Computed values

HgInPSe (space group R3m, #160), (11-20) facet, 6.3 Å thick layer / GGA-PBEsol / surface energy per unit area: 0.46 J m-2
PtGaAl4 (space group I41/amd), (110) surface, 6.3 Å film / PET-OMat-S (machine-learned potential) / surface energy per unit area: 1.10 J m-2
NaCl-type NpS, (1 1 0) facet, 9.6 Å thick layer / PET-OMat-S (machine-learned potential) / surface energy per unit area: 1.18 J m-2
BaYBi (space group I4/mmm, #139), (1 0 0) facet, 7.3 Å thick layer / LDA (remark: doubtful: it includes the strain energy of another functional's geometry) / surface energy per unit area: 0.89 J m-2